Calculated properties

r2SCAN+rVV10 predicts that tetragonal RbFe₂Cl₂F₅ (I4/mmm) has a calculated density of 3.51 g/cm^3, a formation energy ΔEcp relative to the most competing phases of 67 meV atom⁻¹ and an atomization energy per atom of 4.10 eV atom⁻¹.